When the gas-phase ion-pair formation e⁻ + SnEtCl3 → SnCl3⁻ + C2H5⁺ + e⁻ is calculated with r²SCAN-D4//ωB97X-D3(BJ) (remark: not checked against measurements), the reaction threshold energy from thermochemistry at 0 K is 6.77 eV.

When gaseous RhCl2Br (name: bromodichlororhodium) is calculated with r²SCAN-D4//ωB97X-D3(BJ) (remark: a ground state's spin is unsure), the electronic energy difference (triplet minus singlet) is -0.27 eV and the relative electronic energy of the quintet (singlet = 0) is -0.03 eV.

When the reaction Sc* + 3 F* + 3 Al(CH3)3(g) → Sc vacancy + Sc(CH3)3(g) + 3 AlF(CH3)2(g) at a top Sc atom (originally bonded to 5 F) on fivefold-coordinated site on ScF₃(100) (1.62 nm² surface cell) is calculated with ωB97M-V//r²SCAN+rVV10 (remark: r2SCAN+rVV10 missed its lab check on which materials etch; the vacancy's form may be peculiar to r2SCAN+rVV10), the overall reaction energy, normalized per atom removed is 7.03 eV.

When a surface Hf atom (bonded to 7 O; 1.5 Å below the adsorbate-free surface's top heavy atom) beside the adsorbed product of the step O-H* + SiMe3(NMe2) → O-SiMe3* + HNMe2 on hydroxylated monoclinic HfO2(-111), with 2.3 terminal OH and 2.3 bridging OH per nm² (coverage 0.76 per nm²) is calculated with r²SCAN on r²SCAN+rVV10 geometries (remark: the product may have lower forms), the Hf Bader charge (ground state) is 2.68 e and the q_Bader(Hf) with the core hole (hole charge included) is 2.82 e.

We ran r2SCAN on Cu at the Σ13 (510)[001] symmetric tilt grain boundary in bcc Mo (substitutional at a Mo site 3.0 Å from the GB plane, one solute per 0.76 nm²) (remark: this method missed its lab check) and found that its energy change on moving the solute from a substitutional site in bulk Mo to the segregation site is -0.25 eV.

We ran PBE0-D3(BJ)/SMD//B3LYP-D4 with no outer waters on the reaction [Mg(H₂O)₆]²⁺ + C₆H₅O₇³⁻ ⇌ [Mg(C₆H₅O₇)(H₂O)₃]⁻ + 3 H₂O in aqueous solution (ligand, in any protonation state: citrate) (remark: the same calculation in ωB97M-V/SMD missed its lab check; the method's mean absolute error on like measurements is 8.8 log units) and found that its log10 of the stability constant at 25 °C is 18.3.

We ran r²SCAN+rVV10 on a single Ru adatom on Ru(0001) under 1.5% of biaxial tension (remark: not checked against measurements) and found that its lowest hopping diffusion barrier is 0.531 eV.

When Os2B3 (space group P63/mmc) (r2SCAN structure) is calculated with LAK + Boltzmann transport with a constant mean free path (remark: not checked against measurements), the orbital MR (B ⊥ I, Bλ = 100 T nm, three-axis average) is 0.33 %, the orbital MR (B ⊥ I, Bλ = 1000 T nm, three-axis average) is 16 %, the longitudinal orbital magnetoresistance Δρ/ρ at Bℓ = 100 T nm, averaged over three axes is 0.086 % and the longitudinal orbital magnetoresistance Δρ/ρ at Bℓ = 1000 T nm, averaged over three axes is 3.3 %.

When the gas-phase dissociative ionization e⁻ + Mg(NMe2)(OH) → Mg(NMe2) + OH⁺ + 2 e⁻ is calculated with B2GP-PLYP-D3(BJ)//ωB97X-D3(BJ) (remark: not checked against measurements), the reaction threshold energy from thermochemistry at 0 K is 17.56 eV.

We ran r²SCAN+rVV10//rev-vdW-DF2 on the reaction dmap* → CH3N(CH3)CH2C(CH3)O* + H* on Ni-terminated δ-Ni2Si(100) (axes b < a < c) (dmap: 1-dimethylamino-2-propoxide) (remark: not checked against measurements) and found that its reaction energy E_rxn, non-interacting separate adsorbates is 0.53 eV.

We ran PBEsol on the band of the antisymmetric Si-C stretch of CH3 bonded to Si (mixed with the rock of CH3 bonded to Si; skeletal bend at Si bonded to two C, N and O; one mode per cell) at the reacting site after the step O-H* + SiMe2(NMe2)2 → O-SiMe2(NMe2)* + HNMe2 on SiO₂(101) (α-cristobalite, 4.9 single silanols/nm²) (cell area 1.6 nm²) (remark: such values missed their lab check in r2SCAN+rVV10; the product may have lower forms) and found that its band position (harmonic approximation) is 792 1/cm.

When a freestanding NW (wire axis ∥ [100], D = 1.19 nm) of TiN (space group Fm-3m) (50 atoms/cell, cell formula Ti₂₅N₂₅, 300 K, I ∥ wire axis) is calculated with r2SCAN (remark: not checked against measurements), the G_ball (ΔEF = -0.2 eV) is 14.6 G₀, the G_ball (ΔEF = -0.1 eV) is 15.2 G₀, the G_ball (ΔEF = +0.1 eV) is 15.0 G₀ and the G_ball (ΔEF = +0.2 eV) is 14.1 G₀.